With SCAN+rVV10, we obtain for In2Zr2Se3S3 in Pm a density of states N(E) averaged over approximately E_F ± 0.2 eV of 0.513 states/eV per atom.